NiPd5Pt6 in #71 by DFT-r2SCAN → electronic density of states N(EF) with SO coupling 1.30 per eV per atom